Calculated properties

Task: estimate the DFT (r2SCAN) result for PtSc$_6$As$_2$Se$_3$ (space group #12).
Answer: wavelength of the dip in reflectivity 600 nm and reflectance at the dip 28 %